First-principles data

With r2SCAN+rVV10, we obtain for a neutral missing Rh atom in Nb6MnRh in Pm-3, #200 (32-atom supercell) a density of states within about 0.4 eV of the Fermi energy of 0.969 states/eV per atom.